First-principles data

We ran rSCAN on a (11-20)-cut slab of Si5C (about 7 Å thick ({110} on the underlying cubic axes), with Sn for the outermost Si) and found that its density of states within about 0.2 eV of the Fermi energy is 0.184 states/eV per atom.

We ran DFT (PBE) on the (11-20) surface of W2MoTaN4 (P3m1) (7.2 Å film) and found that its density of states within about 0.2 eV of the Fermi energy is 0.593 states/eV per atom.

When a (11-20)-cut slab of silver (about 7 Å thick, with Au for the outermost Ag) is calculated with r²SCAN+D3(BJ) (remark: doubtful: the k-mesh, or the interpolation on it, may be too coarse), the density of states within about 0.2 eV of the Fermi energy is 0.238 states/eV per atom.

When an atomically thin sheet of 6R-tantalum disulfide (R3m) (1 layer) is calculated with DFT (PBE), the density of states within about 0.2 eV of the Fermi energy is 0.470 states/eV per atom.

When orthorhombic ordered W0.5Mo0.5Si2 (100) (Cmmm) (6.7 Å film) is calculated with DFT (PBEsol), the density of states within about 0.2 eV of the Fermi energy is 0.615 states/eV per atom.

We ran DFT (PBE) on tetragonal LaCuSb2 (100) (P4/nmm) (8.8 Å film) (remark: doubtful) and found that its density of states within about 0.2 eV of the Fermi energy is 0.352 states/eV per atom.

When a (110)-cut slab of titanium nitride (about 9 Å thick, with Cr for the outermost Ti) is calculated with DFT (PBE), the density of states within about 0.2 eV of the Fermi energy is 0.538 states/eV per atom and the spin polarization ratio near the Fermi energy is 29.48 %.

When the (001) surface of MoSi2-type Au2Al (I4/mmm) (13.1 Å film) is calculated with DFT (PBE), the density of states within about 0.2 eV of the Fermi energy is 0.274 states/eV per atom.